HISS predicts that an O vacancy with 2 N in place of 2 O beside it near the interface of amorphous HfO2 on amorphous SiO2 (0.3 Å into the amorphous HfO2 from interface 1) (remark: one site in one model; involves a charge at which two N have bonded as N2 or its anion; the defect moves or rebonds away from this site; an unsure charge correction; the same calculation in HSE06 missed its lab check) has an E_t − E_v (+6/+5), a-HfO2 of 1.51 eV and an E_t − E_v (+5/+4), a-HfO2 of 2.27 eV.